Within r2SCAN+U, Cs₂Cu₃VF₁₂ (C2/m, no. 12) is found to have a hull distance of 0.0 meV/atom and a density of 4.31 g/cc.